First-principles data

compound	case	functional	remark	C_Q (e²qQ/h) of ⁶⁷Zn [MHz]
amorphous InGaZnO4 (cooled at 270 K/ps)	Zn atom (bonded to 4 O; 3.75 Å from the defect) at interstitial H (charge +1; as a hydroxyl; nearest metals Zn at 2.5 Å, Zn at 2.5 Å, In at 2.7 Å, Ga at 3.0 Å and Ga at 3.0 Å)	HSE06 on r2SCAN geometries	such values missed their lab check; a learned potential made the glass; the sign means little, as η is near 1	-10.8